Calculations on C2H4N2Te2 (No. 14) with GW (G0W0 from HSE06) yield a calculated minimum direct energy gap of 2.959 eV.

Calculations on the Mn-Co-Pd-Pt compound MnCoPd2Pt8 (No. 107) with DFT-r2SCAN yield a cell volume per atom of 15 Å³ per atom.

Calculations on Sr2PbS3 (Immm) with WC yield a directional harmonic mean hole mass ⟨1/mh*⟩⁻¹ of 0.422 m₀.

Calculations on Ni2Au (P-3m1) with DFT (LDA) yield a ΔHf of 0.2 eV atom⁻¹.